Calculated properties

Formula, Space group, Case, experiment, Functional, Remark, Result
Zr3TiPd4Sn4, #215, -, -, MACE-MPA-0 (machine-learned potential), -, V/N 21.3 Å3/atom
CaF2-type CoSi2, -, "neutral Va_Si, supercell of 24 atoms, under silicon-rich conditions", -, DFT-PBE, -, formation energy 2.41 eV
Zn2GeSiN4, Pc, -, -, DFT-PBE, -, electron band mass 0.25 m₀
corundum-type In2O3, R-3c, "(0001) surface, 9.7 Å film", In2O3 (Ia-3): ionisation energy = 8.15 eV, HSE06@PBE, -, ionization potential 7.70 eV
alpha-Ti, -, "neutral C_i, supercell size: 36 atoms, reference: pure elements", -, DFT (r2SCAN), doubtful: it includes the strain energy of another functional's geometry, formation energy -2.00 eV
Al4TaNb3O16, #71, -, -, DFT-PBEsol, -, electron band mass 0.86 m₀
InAlPSb, #160, -, -, DFT-PBEsol, -, electronic DOS in a window of about ±0.4 eV centered on the Fermi energy 0.106 states/eV per atom
orthorhombic Ag3Sn, -, "(100) facet, slab thickness = 12.2 Å", -, DFT-PBE, -, electronic DOS in a window of about ±0.2 eV centered on the Fermi energy 0.281 states/eV per atom
IrPd2, #65, -, -, DFT-PBEsol, -, electronic DOS in a window of about ±0.2 eV centered on the Fermi energy 1.479 states/eV per atom
HfTiGeSi3, #5, "neutral B_i, 36 atoms per supercell", -, DFT-PBEsol, -, electronic DOS in a window of about ±0.4 eV centered on the Fermi energy 0.295 states/eV per atom
ZnSiN2, #160, "(11-20) facet, slab thickness = 6.1 Å", -, PET-MAD-S 1.6+D3(BJ) (machine-learned potential), -, surface energy γ 1.52 J m⁻²
Heusler TiFe2Sn, Fm-3m, "neutral Fe-on-Sn antisite, 32-atom cell", -, DFT-PBEsol, "doubtful: the moment doesn't fit the electron count, so bands are partly filled on this k-mesh", theoretical E_gap (HOMO-LUMO) 0.000 eV